Simulation summary

At the PBEsol on HSE06 geometries level, the Al-Ga pair (Al_Ti–Ga_Ti) in rutile TiO2 in No. 136 (charge -1, spin 1/2, about C1 symmetry, nucleus: Ti with 6 O at 1.88 to 2.01 Å, 4.52 Å from the atom with the most spin) (remark: this charge is never the stable one) shows an isotropic hyperfine parameter a for ⁴⁷Ti of 0.01 MHz, an axial component of the ⁴⁷Ti hyperfine tensor, (A∥ − a_iso)/2 of -0.14 MHz, a nuclear quadrupole coupling constant CQ of ⁴⁷Ti of -18.7 MHz and a Voronoi atomic spin population ρ of -0.001 electrons. According to HSE06, Hf-site Ti in zircon-type HfSiO4 (charge -1, spin 1/2, about D2d symmetry, nucleus: Ti with 8 O at 2.12 to 2.27 Å, part of the defect and with the most spin) (remark: transition-metal guests' couplings missed their lab check; much of the isotropic part may be the PAW potential's error; the orbital term is left out, and may be large) has an isotropic hyperfine parameter a for ⁴⁷Ti of 46.6 MHz.